{"formula": "In2NiO6Sn", "sg": "R3, No. 146", "xc": "r2SCAN+U and HSE06", "remark": "signs depend on the cell's orientation", "piezoelectric coefficient d11 [pC/N]": 0.0, "piezoelectric coefficient d14 [pC/N]": 1.8, "piezoelectric coefficient d15 [pC/N]": 0.6, "piezoelectric coefficient d22 [pC/N]": 0.8, "piezoelectric coefficient d31 [pC/N]": 0.7, "piezoelectric coefficient d33 [pC/N]": -4.4}
{"formula": "Ag2CdGa2S8Zn3", "sg": "P1, No. 1", "xc": "r2SCAN meta-GGA", "remark": "signs depend on the cell's orientation", "piezoelectric coefficient d31 [pC/N]": -0.2, "piezoelectric coefficient d32 [pC/N]": 0.3, "piezoelectric coefficient d33 [pC/N]": -0.1, "piezoelectric coefficient d34 [pC/N]": -2.5, "piezoelectric coefficient d35 [pC/N]": -5.7, "piezoelectric coefficient d36 [pC/N]": -0.3}
{"formula": "Ag3Cu3P2S8", "sg": "P1", "xc": "r2SCAN meta-GGA", "remark": "signs depend on the cell's orientation", "piezoelectric coefficient d31 [pC/N]": -0.1, "piezoelectric coefficient d32 [pC/N]": 0.5, "piezoelectric coefficient d33 [pC/N]": -0.2, "piezoelectric coefficient d34 [pC/N]": -1.6, "piezoelectric coefficient d35 [pC/N]": -7.1, "piezoelectric coefficient d36 [pC/N]": 0.5}
{"formula": "Ba4Ti11O26", "sg": "P1", "xc": "r2SCAN meta-GGA", "remark": "signs depend on the cell's orientation", "piezoelectric coefficient d21 [pC/N]": -4.3, "piezoelectric coefficient d22 [pC/N]": 3.3, "piezoelectric coefficient d23 [pC/N]": -0.1, "piezoelectric coefficient d24 [pC/N]": -7.0, "piezoelectric coefficient d25 [pC/N]": -0.3, "piezoelectric coefficient d26 [pC/N]": -0.2}
{"formula": "HgTe", "sg": "P3221", "xc": "r2SCAN+rVV10 and r2SCAN", "remark": "signs depend on the cell's orientation", "piezoelectric coefficient d11 [pC/N]": 39.0, "piezoelectric coefficient d14 [pC/N]": -81.9}
{"formula": "Cu3Se2TaTe2", "sg": "Cmm2, No. 35", "xc": "r2SCAN+rVV10 and r2SCAN", "remark": "signs depend on the cell's orientation", "piezoelectric coefficient d15 [pC/N]": 4.5, "piezoelectric coefficient d24 [pC/N]": -5.6, "piezoelectric coefficient d31 [pC/N]": 0.8, "piezoelectric coefficient d32 [pC/N]": -2.8, "piezoelectric coefficient d33 [pC/N]": 0.2}
{"formula": "O5TaTe", "sg": "P1, No. 1", "xc": "r2SCAN meta-GGA", "remark": "signs depend on the cell's orientation", "piezoelectric coefficient d21 [pC/N]": 5.9, "piezoelectric coefficient d22 [pC/N]": -7.0, "piezoelectric coefficient d23 [pC/N]": -2.8, "piezoelectric coefficient d24 [pC/N]": 10.3, "piezoelectric coefficient d25 [pC/N]": -8.0, "piezoelectric coefficient d26 [pC/N]": 6.3}
{"formula": "CdCsN3O6", "sg": "R3, No. 146", "xc": "r2SCAN meta-GGA", "remark": "signs depend on the cell's orientation", "piezoelectric coefficient d11 [pC/N]": 3.4, "piezoelectric coefficient d14 [pC/N]": -0.8, "piezoelectric coefficient d15 [pC/N]": -0.5, "piezoelectric coefficient d22 [pC/N]": 0.4, "piezoelectric coefficient d31 [pC/N]": -1.0, "piezoelectric coefficient d33 [pC/N]": 1.1}
{"formula": "As2BaMgSr", "sg": "Cmc2_1, No. 36", "xc": "r2SCAN+rVV10 and r2SCAN", "remark": "signs depend on the cell's orientation", "piezoelectric coefficient d15 [pC/N]": 1.7, "piezoelectric coefficient d24 [pC/N]": 12.1, "piezoelectric coefficient d31 [pC/N]": 0.5, "piezoelectric coefficient d32 [pC/N]": 13.6, "piezoelectric coefficient d33 [pC/N]": -19.7}
{"formula": "monoclinic Cu2S3Si", "sg": "Cc, No. 9", "xc": "r2SCAN meta-GGA", "remark": "signs depend on the cell's orientation", "piezoelectric coefficient d31 [pC/N]": -0.4, "piezoelectric coefficient d32 [pC/N]": -0.3, "piezoelectric coefficient d33 [pC/N]": -1.0, "piezoelectric coefficient d35 [pC/N]": -0.3}
{"formula": "BiRhS", "sg": "P2_13, No. 198", "xc": "r2SCAN meta-GGA", "remark": "signs depend on the cell's orientation", "piezoelectric coefficient d14 [pC/N]": -2.9}
{"formula": "CdAlSbS", "sg": "R3m", "xc": "r2SCAN+rVV10 and r2SCAN", "remark": "signs depend on the cell's orientation", "piezoelectric coefficient d15 [pC/N]": 3.0, "piezoelectric coefficient d22 [pC/N]": 0.3, "piezoelectric coefficient d31 [pC/N]": -0.2, "piezoelectric coefficient d33 [pC/N]": -3.6}